DFT results

formula & space group & functional & lattice constant a [Å] & lattice constant c [Å] & density [g/cm³] & mean distance to the nearest neighbour [Å] & shortest distance from Ge to its first shell of neighbours [Å] & longest distance from Ge to its first shell of neighbours [Å] \\
\hline
Ge2C3 & R3m & rVV10 & 2.923 & 47.38 & 5.152 & 1.804 & 1.875 & 2.556 \\